Simulation summary

## adsorbate-free Si(100) with buckled Si-Si dimers in a p(2×2) arrangement, I atom (bonded to Ti, and to Si of the surface; one of 3 alike) of intact adsorbed TiI4, coverage 0.85 × 10¹⁴ cm⁻²
r2SCAN ΔSCF on r2SCAN+rVV10 geometries results
remark: its lab check passed, but had no case like this; at best metastable, as a reacted form is lower; less sure, as electrons probably drifted into a level that the hole pulls down
I 3d5/2 core-level binding energy (CLBE, from the surface's pre-adsorption vacuum level, aligned to one measured peak): 625.15 eV

## bare monoclinic ZrO2(-111), I atom (in I3Ti; bonded to Ti, and to 2 Zr of the surface) of reacted TiI4 (split into I3Ti (on O and Zr) and I (on Zr)), coverage 0.75 per nm²
r2SCAN ΔSCF on r2SCAN+rVV10 geometries results
remark: its lab check passed, but had no case like this; other products may be lower
I 3d5/2 core-level binding energy (CLBE, from the surface's pre-adsorption vacuum level, aligned to one measured peak): 624.53 eV

## fluorinated anatase TiO<sub>2</sub> (101), terminal F density 5.2 nm⁻², bridging F density 5.2 nm⁻², I atom (in H2ISi; bonded to Si) of reacted SiH2I2 (split into FH2ISi (with F from the slab, with no bond to the surface) and I (on Ti)), coverage 0.86 × 10¹⁴ cm⁻²
r2SCAN ΔSCF on r2SCAN+rVV10 geometries results
remark: its lab check passed, but had no case like this; other products may be lower
I 3d5/2 core-level binding energy (CLBE, from the surface's pre-adsorption vacuum level, aligned to one measured peak): 626.13 eV

## silanol-terminated SiO<sub>2</sub> (α-cristobalite, (101) face) with 4.9 single ≡Si–OH sites per nm², I atom (bonded to B; one of 3 alike) of intact adsorbed BI3, coverage 0.61 × 10¹⁴ cm⁻²
PBEsol ΔSCF on r2SCAN+rVV10 geometries results
remark: its lab check passed, but had no case like this
I 3d5/2 core-level binding energy (CLBE, from the surface's pre-adsorption vacuum level, aligned to one measured peak): 625.61 eV

## distorted form of the adsorbate-free c-TaN(100) surface, I atom (bonded to Hf, and to Ta of the surface; one of 4 alike) of intact adsorbed HfI4, coverage 0.65 × 10¹⁴ cm⁻²
r2SCAN ΔSCF on r2SCAN+rVV10 geometries results
remark: its lab check passed, but had no case like this; the thin slab distorts; the surface is metastable, as it has a lower form; the slab is probably too thin, so it may be 0.4 eV off
binding energy of the I 3d5/2 photoemission line (zero at the Fermi level, calibrated using one measured line): 620.45 eV